monoclinic Cu3OPSe3 (space group Cm)
functional: HSE
ΔE_f: -0.5 eV per atom

tetragonal Cs2SrF4 (cesium strontium fluoride) (space group I4/mmm)
functional: revTPSS
ΔE_f: -3.2 eV per atom

CdBe3S4 (space group P21)
functional: r²SCAN+rVV10
ΔE_f: -1.1 eV per atom

orthorhombic Na-Sr-Ag compound NaSrAg (space group Cmcm)
functional: r²SCAN
ΔE_f: -0.2 eV per atom

ThZr2 (space group P6/mmm)
functional: r²SCAN+rVV10
ΔE_f: 0.1 eV per atom

MoS2 (space group C2/m)
functional: r²SCAN+D4
ΔE_f: -0.8 eV per atom
measured: MoS2 (P63/mmc): formation enthalpy = -276.1 kJ/mol (single crystal, 298 K)

cubic BSb
functional: r²SCAN
ΔE_f: 0.3 eV per atom

TlAg8V7F48 (space group P21/m)
functional: r²SCAN
ΔE_f: -2.4 eV per atom

orthorhombic Zr2AuN (zirconium gold nitride) (space group Cmcm)
functional: r²SCAN
ΔE_f: -1.3 eV per atom

tetragonal As2Ba4Ca8Rb3Si5 (space group P4/mmm)
functional: r²SCAN+rVV10
ΔE_f: -0.6 eV per atom

tetragonal LaPSrTe (space group P4/nmm)
functional: HSE06+D3
ΔE_f: -1.8 eV per atom

orthorhombic CsS2Se3Ta2TeW (space group Pmm2)
functional: r²SCAN
ΔE_f: -1.0 eV per atom